Simulation summary

We ran DFT-r2SCAN on Co₄Mo in I4/m and found that its wavenumber of the lowest-lying optical phonon at the Brillouin zone centre (negative if imaginary) is 163.4 cm⁻¹.

When HgLiBr₃ in C2/m ((001)-plane biaxial strain: -1%) is calculated with HSE06+D3(BJ), the wavenumber of the lowest-lying optical phonon at the Brillouin zone centre (negative if imaginary) is 15.64 cm⁻¹.

We ran PET-MAD-S 1.6 (machine-learned potential) on GaAgW in P4/nmm and found that its wavenumber of the lowest-lying optical phonon at the Brillouin zone centre (negative if imaginary) is 62.35 cm⁻¹.

We ran PET-OMat-S (machine-learned potential) on CrVMoTaC₂ in P4mm (+2% uniaxial deformation along [110], cell otherwise fixed) and found that its wavenumber of the lowest-lying optical phonon at the Brillouin zone centre (negative if imaginary) is 131.8 cm⁻¹.

When Cd₃Co₂Ni in P4/mmm (at the lattice parameters of NiCo₂Al₃) is calculated with PET-OMat-S (machine-learned potential), the wavenumber of the lowest-lying optical phonon at the Brillouin zone centre (negative if imaginary) is 148.7 cm⁻¹.

We ran DFT-r2SCAN on Ag2ZnSiSe4 in I-42m (on the lattice of Ag2ZnSiS4) and found that its wavenumber of the lowest-lying optical phonon at the Brillouin zone centre (negative if imaginary) is -27.42 cm⁻¹, its average ε∞ is 7.290 and its directionally averaged long-wavelength refractive index is 2.700.

We ran DFT-r2SCAN on CuLi₅O₄ in C2/m ((100)-plane biaxial strain: -1%) and found that its wavenumber of the lowest-lying optical phonon at the Brillouin zone centre (negative if imaginary) is 253.2 cm⁻¹.

When AlGa₄N₂P₃ in R3m is calculated with PET-MAD-S 1.6 (machine-learned potential), the wavenumber of the lowest-lying optical phonon at the Brillouin zone centre (negative if imaginary) is 64.30 cm⁻¹.